According to hybrid DFT (HSE06), N on O's site with added F near the interface of amorphous SiO2 on amorphous InGaZnO4 (1.3 Å into the amorphous InGaZnO4 from interface 1) (remark: one site in one model; its depth differs with its charge) has a M_tot (spin) for charge state 0 of 0.00 Bohr magnetons.

At the r2SCAN+rVV10 level, the polar Pca2₁ phase of Hf₀.₅Zr₀.₅O₂ with 6.25 cat.% Lu and compensating vacancies on 1.56% of O sites (-2% biaxial strain relative to the polar phase's (111) plane, lowest-energy orientation for this phase, one Hf₁₅Zr₁₅Lu₂O₆₃ SQS cell) shows a volume/cation of 33.02 Å^3 and an average in-plane normal stress, (σ1 + σ2)/2, tension positive of -7.9 GPa.

At the r2SCAN+rVV10 level, O-doped layered hexagonal Al₀.₇₅Sc₀.₂₅N, held flat, with O on 6.25% of anion sites and 2.08% of cation sites vacant for compensation (epitaxially strained to the (0001) plane of the wurtzite phase at +1% biaxial strain, single Al₃₅Sc₁₂N₄₅O₃ SQS) shows a volume/cation of 20.24 Å^3, a c/a axial ratio of 1.357 and an average in-plane normal stress, (σ1 + σ2)/2, tension positive of -20.5 GPa.

At the hybrid DFT (HSE06) level, N substituting for O complexed with N substituting for O (N_O–N_O) in θ-alumina (most stable configuration of each charge state) (remark: not checked against measurements) shows a relaxation volume of the defect with charge +2, electron chemical potential at the VBM of 6.9 Å^3, a defect relaxation volume in charge state +2 at EF = E_CBM of 21.4 Å^3, a linear strain dependence of the formation energy under in-plane biaxial tension on (001), defect charge +2, Fermi level pinned at the valence band edge of -75 meV/% and a strain coefficient of the formation energy for uniaxial stress along [100], tension positive, charge state q = +2, EF = VBM of 61 meV/%.

According to DFT (r2SCAN), an Re atom occupying an Mo site in amorphous Mo₂C (site-averaged) (remark: a learned potential made the glass) has an atoms-in-molecules (AIM) charge on Re of 0.01 e, a VB(Re) of 16.0 Å^3, an atomic magnetic moment of Re of 0 Bohr magnetons and a shortest Re–X distance (X = any atom) of 2.13 Å.

According to LAK on r2SCAN geometries, an O atom (bonded to 4 Zn at 1.88 to 2.08 Å) (the higher in coupling of 2 such) in amorphous Ga-Zn oxide (Ga:Zn = 1:5) (defect-free, quenched sample 4) (remark: such values missed their lab check; a learned potential made the glass) has an oxygen-17 quadrupolar coupling C_Q of 3.84 MHz.

According to PBEsol on r2SCAN geometries, C on O's site (1.5 Å outside the electrode's outer plane; nearest its centre are C at 0.0 Å, W at 2.0 Å and W at 2.1 Å) in a stack of W(110)/monoclinic HfO₂(010)/W(110) with an excess of 5.6 O atoms nm⁻² (remark: atoms' shifts narrowly missed their lab check; one small model of the interface) has an initial-state W 4f binding energy shift due to the defect, for a single atom 2.0 Å from the defect centre of -0.28 eV, an initial-state W 4f binding energy shift due to the defect, for a single atom 2.1 Å from the defect centre of -0.01 eV, an initial-state Hf 4f binding energy shift due to the defect, for a single atom 2.2 Å from the defect centre of -0.29 eV, an initial-state Hf 4f binding energy shift due to the defect, for a single atom 2.4 Å from the defect centre of -0.08 eV, an initial-state W 4f binding energy shift due to the defect, for a single atom 2.5 Å from the defect centre of 0.29 eV and an initial-state O 1s binding energy shift due to the defect, for a single atom 2.8 Å from the defect centre of -0.04 eV.

At the ωB97M-V/SMD//B3LYP-D4 level, Si–N scission by 2 HF(aq) in the Si(CH₃)₂(NH₂)-NHSiH₃ cluster representing SiCN (3 more waters included explicitly, 1 mol dm⁻³ etchant with its components already associated, proceeds associatively) (remark: this method missed its lab check) shows a ΔEel(separated reactants → product complex) of -153.4 kJ/mol.

According to DFT (r2SCAN), substitutional Ge on the As site at the Ga-core 30° Shockley partial in gallium arsenide (F-43m) (Burgers vector 1/6⟨112⟩, line along ⟨110⟩, glide plane (111), core structure: glide set, with its core atoms paired along the line, one defect per 16.0 Å of line) has a nearest-neighbor distance of Ge at the dislocation core, charge state +1 of 2.36 Å, a Löwdin charge on Ge at the dislocation core in charge state +1 of -0.17 e, a distance of the lowest-energy site from the dislocation core centre, charge state +1 of 2.1 Å and a ΔV/V (Voronoi) of its most favorable site in the clean core (q = +1) of 0.6 %.

At the RPBE//rev-vdW-DF2 level, the reaction Ti(CH2)* → Ti* + CH2* on Si/Ti-terminated C54-TiSi2(131) (axes a < b < c) shows a reaction barrier measured from the adsorbed reactant of 0.43 eV.

At the ωB97M(2) with measured sublimation enthalpies and rev-vdW-DF2's formation energy of the solid level, the reaction Ni(iPr-dad)2(g) + 1/3 Si3H8(g) → NiSi(s) + 2 iPr-dad(g) + 4/3 H2(g) (iPr-dad: 1,4-diisopropyl-1,4-diazabutadiene) (remark: the same calculation in ωB97M-V missed its lab check) shows a ΔH_298K for the reaction of -0.77 eV.

According to r2SCAN molecular dynamics, the Te PKA in antimony telluride (tetradymite structure, PKA bonded to 3 Sb, 140-atom supercell at 0 K, r2SCAN+rVV10 lattice, recoil about 3° off a bond axis, pointing away from that neighbour, 86° from the nearest bond direction, 122° from the c axis, impact parameter 1.2 Å with the Te atom 3.7 Å ahead, single trajectory at 11.9 eV recoil energy) has a displacement of the primary knock-on atom from its lattice site at 885.47 fs of 3.88 Å.

At the DFT (r2SCAN) level, a freestanding 1.14-nm-thick (110)-oriented thin film of tungsten disilicide (I4/mmm) (5-atomic-layer slab, ordered H adsorption on the top side at a coverage of 5.6 × 10¹⁴ atoms/cm²) (remark: this method missed its lab check on elements' work functions) shows a WF (avg. of top and bottom faces) of 4.72 eV.

According to LC-ωPBE-D3(BJ)/SMD//B3LYP-D4, HF₂⁻ attack on an InCl₂(H₂O)-OIn(OH)₂(H₂O) cluster representing In₂O₃ with In–O bond rupture in aqueous medium (explicit solvation by 3 further H2O, 1 mol dm⁻³ etchant, mechanism in which the metal first coordinates the new ligand) (remark: this method missed its lab check; includes the metal's uptake of water; the metal may hold too few waters; forms with a further bridge, which can be much lower, were left out) has a G(reactant complex) − G(separated reactants) at 25 °C of -43.2 kJ/mol, a ΔG_TS1 relative to the sum of the isolated reactants (In–F bond making, T = 25 °C) of -29.1 kJ/mol, a ΔG of the first intermediate (bond unbroken, new non-aqua ligand on the metal) vs. separated reactants at 25 °C of -60.6 kJ/mol, a Gibbs free energy of TS2 (In–F bond formation) relative to the separated reactants at 25 °C of -32.0 kJ/mol, a free energy of intermediate 2, with the bond unbroken and a new non-aqua ligand on the metal centre, relative to the isolated reactants at 25 °C of -70.0 kJ/mol and a Gibbs free energy of TS3 (2 H transfers) relative to the separated reactants at 25 °C of -29.9 kJ/mol.

At the DFT (r2SCAN) level, an Bi atom occupying an Ti site in amorphous TiSi (site-averaged) (remark: not checked against measurements; a learned potential made the glass; some hops end in hardly any well; some hops differ from the host atom's; only 2 sites gave a value; sites were chosen for an easy hop of the host's atom) shows a difference in vacancy-mediated diffusion activation energy from Ti self-diffusion, taken as barrier difference less vacancy binding energy of -0.55 eV.

According to RPBE on rescaled r2SCAN geometries, an isolated [10-10] nanowire with a diameter of 0.56 nm, made of IrAl₃ (P6₃/mmc) (12 atoms per unit cell, composition Al₉Ir₃, T = 300 K, transport along the wire axis) (remark: not checked against measurements; partly reconstructed from the ideal cut; gapped, so only thermal carriers conduct and the value is very unsure) has a G_ball of 0.186 G₀, a ballistic conductance per unit area of 0.0568 ×10¹⁵ S/m², a bulk-normalized ballistic conductance per area of 0.223 and a bulk-normalized conductivity (CRTA, same τ as bulk) of 0.0389.

According to harmonic transition-state theory on rev-vdW-DF2, the dissociation of adsorbed Al(CH₃CH(CH₂)CH₃) into adsorbed Al and adsorbed CH₃CH(CH₂)CH₃ on the Al-terminated NiAl(100) surface (remark: this method missed its lab check on barriers; the barrier may be too low, as DFT didn't follow the whole path) has a 200 °C forward rate constant, log10(k/s⁻¹) of 5.5, a 300 °C forward rate constant, log10(k/s⁻¹) of 6.7, a 400 °C forward rate constant, log10(k/s⁻¹) of 7.5 and a log10(k_rev/s⁻¹) at 300 °C, per site at unit coverages of 4.1.

According to DFT (r2SCAN), interstitial O near the interfaces of the Hf₀.₅Zr₀.₅O₂/SiO₂/Si(001) structure (1.5 Å into the amorphous SiO2 from interface 3, the second interface of SiO2 with Hf0.5Zr0.5O2, bonded to 1 O + 1 Si at charge 0, bonded to 2 Si at charge -2) (remark: one site in one model; not converged with the cell's size; the same calculation in HSE06 missed its lab check) has an effective correlation energy U_eff at charge state -1 of -0.67 eV.

According to DD-PBE0 on HSE06 geometries, Cl substituting for O complexed with Hf substituting for Zr (Cl_O–Hf_Zr) in monoclinic zirconia (P2₁/c) (charge 0, spin 1/2, on the O site with 3 Zr at a mean 2.09 Å, about C1 symmetry, nucleus: Zr with 7 O at 2.06 to 2.29 Å, 3.12 Å from the atom with the most spin) (remark: not checked against measurements) has a ⁹¹Zr quadrupole coupling constant CQ of -8.33 MHz.

According to TASK, a SH-treated Ga dangling bond (N3 back-bonded) near the SiO₂/GaN interface on the polar faces (0.7 Å deep in GaN, interface 1, Ga-face (0001) GaN/SiO₂) (remark: one site in one model; one charge is only metastable; a lower structure may be missing; the passivant also bonds to other atoms; a nearby site is lower; a lower state of another sort isn't counted; its depth differs with its charge; the same calculation in HSE06 missed its lab check) has a thermodynamic charge-state transition energy (+1/0) from the valence band top of GaN of -0.17 eV.

At the RPBE on rescaled r2SCAN geometries level, an isolated [0001] nanowire with a diameter of 0.62 nm, made of Al₃Pt₂ (P-3m1) (10 atoms/cell, cell formula Al₆Pt₄) shows a smeared DOS at EF (Fermi level inside the gap) of 0.0258 states/(eV atom).

According to PBEsol ΔSCF on r2SCAN+rVV10 geometries, an N atom (in C9H17N2Zr; bonded to 2 C and Zr; one of 2 alike) of the adsorbed product of the step O-H* + ZrCp(NMe2)3 → O-Zr(C5H5)(NMe2)2* + HNMe2 on non-crystalline Ta₂O₅ carrying 4.7 OH per nm² of surface (adsorption density 0.79 nm⁻²) (remark: its lab check passed, but had no case like this; one small patch, and a learned potential made the glass; the surface is metastable, as it has a lower form; the product may have lower forms) has a N 1s BE (vs. E_vac of the adsorbate-free surface, one-point calibration to experiment) of 402.82 eV.

At the DFT (r2SCAN) level, an In atom (bonded to 4 O; 3.77 Å from the defect) at an O vacancy with one H 2.2 Å away (charge -1; as H on metal; the missing O was bonded to 1 In and 3 Zn; the metals nearest to the vacant site are Zn at 1.5 Å, In at 1.9 Å, Zn at 2.4 Å, Zn at 2.5 Å and Zn at 3.7 Å) in amorphous oxide with a metal composition of In:Ga:Zn = 2:1:2 (remark: not checked against measurements; a learned potential made the glass; metals trap two of the electrons, and in HSE06 such forms are almost never as stable as charge +1; without the cell's charged background, about 0.2 eV higher per unit of positive charge; with the core hole its sign may differ) shows an initial-state In 1s core-level shift (CLS) from the mean In binding energy in the defect-free film of 0.34 eV and a ΔEB(In 1s, initial state) with respect to the same site in the defect-free cell of -0.07 eV.

According to r2SCAN+rVV10, the AbC AcB antiparallel stacking of bilayer CdI₂-type ZnI₂ (stacking written from the bottom layer up, anion sites capitalized) has an interlayer distance between facing atomic planes of 3.583 Å and a rigid-layer breathing mode frequency of 23.3 cm⁻¹.

According to DFT (r2SCAN), an extra Ar atom in amorphous Ti37Al27C36 (in one cell, at the most stable site, with nearby atoms Al 2.72, Ti 2.78, Ti 2.90, C 2.94, Al 3.07, C 3.08, C 3.08, Ti 3.22, Ti 3.55 Å away) (remark: a most stable site has a host atom moved to another place, and a lower one may have been missed; a learned potential made the glass) has a lowest of the three Ar vibrational frequencies with host atoms fixed of 110 cm⁻¹, a rigid-host ν_vib(Ar) for the middle of the three modes of 221 cm⁻¹ and a frequency of the highest of three localized Ar vibrations with the host held fixed of 239 cm⁻¹.

At the DFT (r2SCAN) level, Mg-substituted GaAlAs₂ (P-4m2, 12.5% of the Al sublattice, dopant concentration 1.4×10²¹ cm⁻³) (ordered alloy, periodic dopants in charge state q = 0, undoped lattice parameters from r2SCAN, w/o SOC) (remark: the same calculation in HSE06 missed its lab check) shows a c-axis optical effective mass of the pure host with the Fermi level rigidly shifted to give the same hole density of 0.510 m₀ and a rigid-band basal-plane (⊥ c) hole optical mass of the dopant-free host at the same carrier concentration of 0.510 m₀.

According to PBE0-D3(BJ)//ωB97X-D3(BJ), the gas-phase ligand-exchange reaction SiHCl₃ + In(CH₃)₃ → SiHCl₂CH₃ + In(CH₃)₂Cl (remark: not checked against measurements) has a 298 K activation enthalpy for the singlet channel measured from the separated-reactant asymptote of 68.1 kJ/mol.

According to r2SCAN ΔSCF on r2SCAN+rVV10 geometries, an F atom (bonded to N; one of 3 alike) of intact adsorbed NF3 on clean (0001) surface of cobalt (adsorption density 1.19 nm⁻²) (remark: not checked against measurements; at best metastable, as a reacted form is lower) has a F 1s binding energy shift relative to F bonded to N in gas-phase NF₃ (work function of the adsorbate-free surface added) of -4.08 eV, a F 1s BE shift, initial-state part (adsorbate-free surface WF added, reference: F bonded to N in gas-phase NF₃) of 0.51 eV and an electronic relaxation part of the work-function-corrected fluorine 1s XPS shift vs. F attached to N in NF₃ vapour (Φ of the adsorbate-free surface added) of -4.59 eV.

At the RPBE level, S diffusion along the Σ11 (113)[1-10] symmetric tilt grain boundary in fcc Ir (remark: the same calculation in r2SCAN missed its lab check) shows a solute segregation energy from the preferred site in bulk iridium (negative for binding) of -0.80 eV.

According to DFT-PBEsol, the isolated Hf adatom on Re(0001) at an A step (square microfacet) (remark: the same calculation in r2SCAN+rVV10 missed its lab check on barriers) has an upper-terrace surface diffusion activation energy, hop mechanism of 0.133 eV, an energy barrier for hops parallel to the step, at its lower edge of 0.240 eV, an activation energy for hopping down over the step edge, starting at the upper edge of 0.911 eV, an EES (hopping), descent saddle relative to terrace saddle of 0.884 eV, an exchange barrier for interlayer transport down the step, measured from the upper-edge site of 0.860 eV and a Schwoebel barrier for exchange at the step edge (descent saddle less terrace saddle) of 0.834 eV.

At the HSE06 ΔSCF on r2SCAN+rVV10 geometries level, a surface Hf atom (bonded to 6 O, and to Cl of the adsorbate; 2.0 Å below the adsorbate-free surface's top heavy atom) beside intact adsorbed SiMe3Cl on hydroxylated monoclinic HfO2(-111), with 2.3 terminal OH, 2.3 bridging OH and 2.3 H2O per nm² (coverage 0.76 per nm²) (remark: its lab check passed, but had no case like this; its calibration, in a metal, may not carry over; less sure for a transition metal in a compound) shows a Hf 4f7/2 BE (vs. E_vac of the adsorbate-free surface, one-point calibration to experiment) of 21.18 eV.

According to harmonic transition-state theory on r2SCAN+rVV10//rev-vdW-DF2, the loss of one H atom from adsorbed N₂H₄ to the Rh(211) surface, leaving NH₂NH* and H*, at a CH₂CHCH₂ precoverage of 2.8 per nm² (in-plane cell area 1.07 nm²) (remark: the same calculation in rev-vdW-DF2 missed its lab check on clean surfaces' barriers; the layer rearranges into a higher form than its reference, and a lower one may exist; the slab's lower magnetic state isn't used) has a log10(k_rev/s⁻¹) at 300 °C, per site at unit coverages of 4.3.